DFT results

amorphous SiO2 with 4.1 OH per nm², band of the bend of OH bonded to Si (mixed with the motion of the slab's own bonds; the 3rd highest in wavenumber of 3 such; one mode per cell) at the reacting site after the step O-H* + O-MoCl4* → (O)2MoCl3* + HCl (earlier: MoCl5 binds at O-H and loses Cl as HCl), 1.5 nm² cell; r2SCAN+rVV10 (remark: not checked against measurements; one small patch, and a learned potential made the glass; the product may have lower forms); infrared intensity (per cell, field normal to the surface) 1.1 km/mol
α-Al2O3(0001) (hydroxylated, bridging OH: 15.3 nm⁻²), band of the Mo-O stretch of O bonded to two Al and Mo (mixed with the Al-O stretch of OH bonded to two Al; Al-O stretch of O bonded to two Al and Mo; one mode per cell) at the reacting site after the step O-H* + MoOCl4 → O-MoOCl3* + HCl, cell area 1.4 nm²; rev-vdW-DF2 (remark: not checked against measurements; the product may have lower forms; less sure, as it couples to atoms that were held); infrared intensity (per cell, field normal to the surface) 100 km/mol
amorphous InGaZnO4 with 6.9 OH per nm², band of the antisymmetric deformation of CH3 bonded to Si (6 modes per cell) at the reacting site after the step O-H* + SiMe3(NMe2) → O-SiMe3* + HNMe2, 1.2 nm² cell; PBEsol (remark: not checked against measurements; one small patch, and a learned potential made the glass; the product may have lower forms; rough, from few k-points); infrared intensity (per cell, summed over both in-plane directions) 31 km/mol
β-Si3N4(0001) covered with NH2 (6.0 nm⁻²) and NH (6.0 nm⁻²), band of the umbrella of CH3 bonded to N (2 modes per cell) at the reacting site after the step N-Hf(NH2)(NMe2)2* + NH3 → N-Hf(NH2)2(NMe2)* + HNMe2 (earlier: Hf(NMe2)4 binds at N-H and loses NMe2 as HNMe2, then NH3 replaces the grafted group's NMe2 with NH2, releasing HNMe2), cell area 1.5 nm²; PBEsol (remark: not checked against measurements; another conformer than in r2SCAN+rVV10; the product may have lower forms); infrared intensity (per cell, field normal to the surface) 0.3 km/mol
pristine Ru(0001), band of the antisymmetric N-C stretch of CH3 bonded to N (mixed with the rock of CH3 bonded to N; one mode per cell) at the reacting site before the step NMe2* → MeN=CH2* + H* (earlier: NMe2 is adsorbed alone), cell area 1.0 nm²; rev-vdW-DF2 (remark: not checked against measurements); infrared intensity (per cell, field normal to the surface) 0.0 km/mol
dimerized Si(100) slab (2×1 reconstruction, one terminal H per dimer atom), band of the bend of CH bonded to two C and Si (mixed with the bend of CH bonded to two C; C-C stretch of CH bonded to two C; the highest in wavenumber of 3 such; one mode per cell) at the reacting site after the step Si-H* + CoCp2 → Si-C5H5* + CoH(C5H5), cell area 1.2 nm²; r2SCAN+rVV10 (remark: not checked against measurements; the product may have lower forms); infrared intensity (per cell, field normal to the surface) 0.2 km/mol
pristine Mo(110), band of the in-plane vibration of H bonded to three Mo (mixed with the up-and-down vibration of H bonded to three Mo; the 2nd highest in wavenumber of 3 such; one mode per cell) at the reacting site before the step SiH2* → SiH* + H* (earlier: SiH4 dissociates at its bond to H, then the fragment gives H to the face), cell area 1.1 nm²; rev-vdW-DF2 (remark: not checked against measurements); infrared intensity (per cell, field normal to the surface) 0.0 km/mol
bare GaAs(110), band of the symmetric C-H stretch of CH3 bonded to N (2 modes per cell) at the reacting site after the step SiMe3(NMe2) → SiMe3* + NMe2*, 1.4 nm² cell; PBEsol (remark: not checked against measurements; the product may have lower forms; rough, from few k-points); infrared intensity (per cell, summed over both in-plane directions) 450 km/mol
adsorbate-free anatase TiO2(101), band of the Mo-O stretch of O bonded to Mo and Ti (one mode per cell) at the reacting site after the step MoO2Cl2 → MoO2Cl* + Cl*, cell area 1.2 nm²; r2SCAN+rVV10 (remark: not checked against measurements; the product may have lower forms); infrared intensity (per cell, field normal to the surface) 47 km/mol